{"formula": "Ge3TeSe2", "sg": "P3m1", "xc": "r2SCANh", "net spin moment [μB per atom]": 0.00}
{"formula": "orthorhombic LaOS", "sg": "Cmce, #64", "xc": "r2SCAN+rVV10", "net spin moment [μB per atom]": 0.00}
{"formula": "orthorhombic Ag₃SrF₆", "sg": "Cmmm, #65", "xc": "r2SCAN meta-GGA", "net spin moment [μB per atom]": 0.00}
{"formula": "monoclinic DyCl₃", "sg": "C2/m, #12", "xc": "r2SCAN+rVV10", "remark": "4f moments left out", "net spin moment [μB per atom]": 0.00}
{"formula": "hexagonal InTiZrN", "sg": "P6₃mc, #186", "xc": "r2SCAN meta-GGA", "net spin moment [μB per atom]": 0.00}
{"formula": "orthorhombic NbCaO₃", "xc": "DFT (PBEsol)", "net spin moment [μB per atom]": 0.00}
{"formula": "rhombohedral CuErO₂", "sg": "R-3m, #166", "xc": "HSE06 hybrid DFT", "remark": "4f moments left out", "net spin moment [μB per atom]": 0.00}
{"formula": "anti-PbCl2-type Rb₂S", "xc": "rev-vdW-DF2", "net spin moment [μB per atom]": 0.00}
{"formula": "orthorhombic InLa₃Se₆", "sg": "Cmc2₁, #36", "xc": "r2SCAN+rVV10", "net spin moment [μB per atom]": 0.00}
{"formula": "tetragonal Ga₂CoS₄", "sg": "I-4, #82", "xc": "r2SCAN meta-GGA", "net spin moment [μB per atom]": 0.00}
{"formula": "monoclinic Be₂ZnTe₃", "sg": "Cc, #9", "xc": "r2SCAN meta-GGA", "net spin moment [μB per atom]": 0.00}
{"formula": "tetragonal In₃Cu₃SiSe₈", "sg": "P-4, #81", "xc": "HSE06 hybrid DFT", "net spin moment [μB per atom]": 0.00}
{"formula": "monoclinic TiTeSe", "sg": "C2/m, #12", "xc": "r2SCAN+D4", "net spin moment [μB per atom]": 0.00}
{"formula": "tetragonal Al₃Cu₁₃", "sg": "P4/mmm, #123", "xc": "r2SCAN meta-GGA", "net spin moment [μB per atom]": 0.00}
{"formula": "Ba2Mo3O10", "sg": "C2/m", "xc": "r2SCAN+rVV10", "net spin moment [μB per atom]": 0.00}
{"formula": "tetragonal BeCd₃Se₄", "sg": "I-42m, #121", "xc": "r2SCAN meta-GGA", "net spin moment [μB per atom]": 0.00}
{"formula": "cubic PtTi₂", "sg": "Fd-3m, #227", "xc": "r2SCAN meta-GGA", "net spin moment [μB per atom]": 0.00}
{"formula": "triclinic MoAs₁₄O₂₄", "sg": "P1, #1", "xc": "HSE06 hybrid DFT", "net spin moment [μB per atom]": 0.00}
{"formula": "cubic BeNi₂Si", "sg": "Fm-3m, #225", "xc": "r2SCAN meta-GGA", "net spin moment [μB per atom]": 0.00}
{"formula": "olivine-type Al₂MgS₄", "xc": "r2SCAN+rVV10", "net spin moment [μB per atom]": 0.00}
{"formula": "Sc5As4Te", "sg": "P63/mmc", "xc": "DFT (PBEsol)", "net spin moment [μB per atom]": 0.00}
{"formula": "tetragonal Sn₅Na", "sg": "P-42₁m, #113", "xc": "r2SCAN meta-GGA", "net spin moment [μB per atom]": 0.00}
{"formula": "HfRuGa", "sg": "P-62m", "xc": "DFT (PBEsol)", "net spin moment [μB per atom]": 0.00}
{"formula": "Zn4InGaO7", "sg": "P63/mmc", "xc": "r2SCAN meta-GGA", "net spin moment [μB per atom]": 0.00}